Computed values

Q: What does ωB97X-D3(BJ) give for the gas-phase ligand exchange Ni(CH2CHCH2)Cp + AlI3 → NiCpI + Al(CH2CHCH2)I2?
A: The Ni-I distance (new bond in the first product) is 2.40 Å, the Ni-I Mayer bond order (new bond in the first product) is 1.12, the Hirshfeld charge on the Ni in the first product is 0.20 e, the Al-C distance (new bond in the second product) is 1.95 Å, the Al-C Mayer bond order (new bond in the second product) is 1.57 and the Hirshfeld charge on the Al in the second product is 0.38 e.